Computed values

Q: What does DFT-LDA give for HfTe (space group P4/nmm, #129)?
A: The calculated band gap is 0.00 eV.

Task: estimate the r2SCAN meta-GGA result for TiNb4 (space group I4/m, #87).
Answer: density 7.813 g/cm³, mean distance to the nearest neighbour 2.812 Å, lattice constant a 7.349 Å, lattice constant c 3.301 Å and mean distance from the Nb site to its 8 nearest neighbours 2.842 Å

Q: What does EAM (force field) give for Co2NiPt3 (space group P3m1, #156) (remark: without LO-TO splitting)?
A: The highest zone-center phonon is 298 cm-1.

Q: What does DFT (PBEsol) give for TlCoCrO6 (space group P312)?
A: The formation energy is -1.22 eV/atom.

Q: What does DFT-LDA give for TiNb2AlC3 (space group R3m, #160) (remark: doubtful: it includes the strain energy of another functional's geometry)?
A: The formation energy is -0.39 eV/atom.

Q: What does rVV10 give for ScSb5Te9 (space group P3m1, #156) (remark: without LO-TO splitting)?
A: The highest zone-center phonon is 212 cm-1.

Task: estimate the DFT (PBEsol) result for Nb3GaC2 (space group P63/mmc).
Answer: lowest optical phonon at the zone centre (negative if imaginary) 63.94 cm⁻¹

Task: estimate the BEEF-vdW result for BaCd2Al (space group Cmcm, #63).
Answer: density of states within about 0.2 eV of the Fermi level 0.638 states/eV per atom